Simulation summary

Zn4Cu5V in P4/mmm, No. 123 by r²SCAN => plasma energy 6.06 eV, rms Fermi velocity ⟨v_F²⟩^(1/2) 8.15 ×10⁵ m/s, bulk resistivity × electron mean free path 11.7 ×10⁻¹⁶ Ω m², minimum unscreened plasma frequency 3.62 eV, largest principal plasma frequency 6.96 eV, ρλ product along the best axis 8.97 ×10⁻¹⁶ Ω m²
CaPdGa in P-62m by r²SCAN => ρ × λ (worst axis) 13.7 ×10⁻¹⁶ Ω m²
AgIr3Ca2Ge4 in P-4m2, No. 115 by r²SCAN => N_3d(EF) of Ca in states/(eV·Ca atom) 0.44, N_5d(EF) of Ir in states/(eV·Ir atom) 0.65, N_4d(EF) of Ag in states/(eV·Ag atom) 0.11, N_4s(EF) of Ge in states/(eV·Ge atom) 0.047, N_4p(EF) of Ge in states/(eV·Ge atom) 0.46
IrYNa2O6 in P2_1/c, No. 14 by HSE => largest absolute integrated magnetization in any Ir atomic sphere 0.78 μ_B, largest absolute integrated magnetization in any O atomic sphere 0.23 μ_B